First-principles data

DFT-r2SCAN predicts that the (0001) surface plane of Zr4GaC3 in P63/mmc has an O adsorption energy (r2SCAN) of -3.64 eV.